Calculations on an O atom (bonded to 2 In and 1 Ga; to 3 In and 1 Ga without the defect; 3.04 Å from the defect) at an O vacancy (charge 0; the missing O was bonded to 2 In, 1 Ga and 1 Zn; nearest metals Ga at 2.0 Å, Zn at 2.5 Å, In at 2.6 Å, In at 2.9 Å and Zn at 3.3 Å) in amorphous InGaZnO4 of low density (4.75 g/cm³) with HSE06 on r²SCAN geometries (remark: such values missed their lab check; a learned potential made the glass) yield a quadrupole coupling C_Q of ¹⁷O of 5.69 MHz.
Calculations on CH3CHCCCH2 on Ru/Si-terminated RuSi(110) (CsCl prototype) with optB88-vdW//rev-vdW-DF2 (remark: the same calculation in rev-vdW-DF2 missed its lab check) yield an adsorption energy (negative if bound) of -2.36 eV and a formation energy (against CH4(g) and H2(g)) of 5.01 eV.
Calculations on a freestanding 1.39 nm (0001) film of cobalt metal (space group P63/mmc) (7 atomic layers, 300 K, current along [11-20]) with GGA-PBEsol (remark: not checked against measurements) yield a ballistic conductance per width of 21.2 G₀/nm, a ballistic conductance per cross-sectional area of 1.18 ×10¹⁵ S/m², a ratio to the bulk's ballistic conductance per area of 1.06, a ratio to the bulk's conductivity (at the same constant relaxation time) of 1.09 and a share of the ballistic conductance in the majority spin channel of 43 %.
With r²SCAN+rVV10, we obtain for the reaction Al-N + NH3 → Al-NH2 + H-N of one molecule with one Al-N bond in AlN (amorphous) (at one 1.9 Å bond picked as typical, with the attacked Al bonded to 4 N, and the leaving N to 4 Al at angles of 112°, 116° and 121° to the bond) (remark: not checked against measurements; a learned potential made the glass; other bonds change too; the search is unsure in glasses with a metal) an energy of the molecule beside the bond before it reacts (relative to the free gas and the empty glass) of 4.06 eV.
Calculations on a Zn atom (bonded to 5 O; 3.97 Å from the defect) at interstitial H (charge -1; as a hydroxyl; nearest metals Ga at 2.5 Å, Ga at 2.6 Å, Ga at 2.6 Å, Ga at 2.6 Å and In at 2.6 Å) in amorphous phase of In-Ga-Zn-O with 1:2:1 cation stoichiometry with LAK on r²SCAN geometries (remark: such values missed their lab check; a learned potential made the glass; metals trap two of the electrons, and in HSE06 such forms are almost never as stable as charge +1) yield a quadrupole coupling C_Q of ⁶⁷Zn of 22.0 MHz.
Calculations on dimethylbis(methylcyclopentadienyl)hafnium adsorbed on a full inhibitor layer of acetic acid (bound by AcOH + OH* → C2H3O2* + H2O; 6.7 per nm²), less one molecule per cell, on a-HfO2 with a surface OH coverage of 6.7 per nm² (1.19 nm² cell, gas at 10 Pa) with transition-state theory on rev-vdW-DF2//r²SCAN+rVV10 (remark: not checked against measurements; one patch of a glass that a learned potential made; with estimated vibrations) yield a log10 of the equilibrium fractional coverage by the intact molecule, ignoring reactions (250 °C) of -8.7.
With r²SCAN+rVV10, we obtain for TiO2:Al,Ta (rutile, 1 Al_Ti + 1 Ta_Ti in 8 f.u.) (lowest arrangement found, (001) film at +2% biaxial strain, space group Cm) (remark: not checked against measurements) an effective coordination number of Al of 5.8, a largest displacement of Al from its ideal site of 0.02 Å, a mean bond length of Ta of 1.981 Å, a shortest bond of Ta of 1.946 Å, an effective coordination number of Ta of 5.9 and a largest displacement of Ta from its ideal site of 0.09 Å.
Calculations on a 4-layer stack of MoSe2 in AbA BcB AbA BcB stacking (sites lettered from the bottom, anions in capitals, doped by two symmetric gates, carriers at 300 K, atoms held fixed) with rev-vdW-DF2 with spin-orbit coupling (remark: not checked against measurements) yield a share of the carriers on layer 3 from the bottom with 1×10¹³ holes per cm² of 0.35, a share of the carriers on layer 4 from the bottom with 1×10¹³ holes per cm² of 0.12, a share of the carriers on layer 1 from the bottom with 0.3×10¹³ holes per cm² of 0.11, a share of the carriers on layer 2 from the bottom with 0.3×10¹³ holes per cm² of 0.44, a share of the carriers on layer 3 from the bottom with 0.3×10¹³ holes per cm² of 0.35 and a share of the carriers on layer 4 from the bottom with 0.3×10¹³ holes per cm² of 0.10.
Calculations on tetragonal P42/nmc HfO2 with Ca substituting 3.12% of the cation sites and charge-compensating vacancies on 1.56% of the O sites (clamped to the polar phase's (111) plane at -3% biaxial strain, in its own lowest orientation, one quasi-random Hf31CaO63 cell) with GGA-PBEsol (remark: the same calculation in r2SCAN+rVV10 missed its lab check; the tetragonal cell is distorted, and is tetragonal only on average) yield a mean static permittivity (at fixed strain) of 24.9, a static permittivity normal to the film (at fixed strain, with its fourfold axis at about 55° to the film's normal) of 26.5, a lowest principal static permittivity (at fixed strain) of 17.1, a middle principal static permittivity (at fixed strain) of 26.6 and a highest principal static permittivity (at fixed strain) of 31.1.
Calculations on the Σ35 (513)[11-2] symmetric tilt grain boundary in fluorite CoSi2 with r²SCAN (remark: may include another fault beside the boundary; a lower structure may exist) yield a radius of the largest interstitial hole, to the nearest nucleus of 2.30 Å.
Calculations on the reaction O-[C3H9Si]* + HfCl4 → O-HfCl3* + [C3H9Si]Cl at a full inhibitor layer of (dimethylamino)trimethylsilane (bound by SiMe3(NMe2) + H* → SiC3H9* + C2H7N; 2.8 per nm²) on a-SiO2 with a surface OH coverage of 4.1 per nm² (1.45 nm² cell, gas at 10 Pa) with transition-state theory on ωB97M-V//r²SCAN+rVV10 (remark: not checked against measurements; one patch of a glass that a learned potential made; the slab has a lower form; with estimated vibrations) yield a log10 of the net rate per site in s⁻¹, ignoring competing reactions (150 °C) of -8.7, a log10 of the net rate per site in s⁻¹, ignoring competing reactions (250 °C) of -7.2 and a log10 of the net rate per site in s⁻¹, ignoring competing reactions (350 °C) of -6.2.
With r²SCAN-D4//ωB97X-D3(BJ), we obtain for dissociative electron ionisation of an isolated Mo(CO)(NO) molecule into Mo(CO)⁺, neutral NO and 2 outgoing electrons (remark: not checked against measurements; a ground state's spin is unsure) a thermochemical threshold energy at 0 K of 9.89 eV.
Calculations on N-precovered Mo(321) (10.8 N per nm²) with adsorbed Mo(CO) (1.11 nm² cell) with optB88-vdW//rev-vdW-DF2 (remark: the same calculation in rev-vdW-DF2 missed its lab check on clean surfaces; the surface itself rearranges; the layer has a lower arrangement that the search missed; the search may have missed a lower arrangement of the layer) yield a formation energy (against Mo(s), CH4(g), H2O(g) and H2(g)) of 0.62 eV and a change in adsorption energy from the clean surface (positive if weaker) of -0.23 eV.
With B2GP-PLYP-D3(BJ)//ωB97X-D3(BJ), we obtain for dissociative electron ionisation of an isolated PHBr2 molecule into PHBr⁺, atomic bromine and 2 outgoing electrons (remark: not checked against measurements) a thermochemical threshold energy at 0 K of 11.52 eV.
With r²SCAN+rVV10//rev-vdW-DF2, we obtain for decomposition of adsorbed HCOOH to adsorbed HCO and adsorbed OH on the W(110) surface (remark: not checked against measurements) a reaction energy (each species adsorbed separately) of -1.66 eV.
With optB88-vdW//rev-vdW-DF2, we obtain for the loss of one H atom from adsorbed Rh(CH2CHCHCH2) to the Rh(111) surface, leaving Rh(CH2CHCHCH)* and H* (remark: this method puts whole depositions too far uphill) a reaction energy (each species adsorbed separately) of -0.10 eV.